Computed values

non-crystalline InGaZnO4 formed by cooling at 270 kelvin per picosecond, O atom (bonded to 2 In and 2 Zn; 3.34 Å from the defect) at an O vacancy holding two H (charge 0; as two H on metals; the missing O was bonded to 2 Ga and 1 Zn; nearest metals Zn at 1.8 Å, Ga at 2.0 Å, Ga at 2.2 Å, In at 3.6 Å and Zn at 3.7 Å); LAK on r2SCAN geometries (remark: such values missed their lab check; a learned potential made the glass; includes a lasting rearrangement of the glass); ¹⁷O NMR quadrupolar coupling parameter C_Q: -3.06 MHz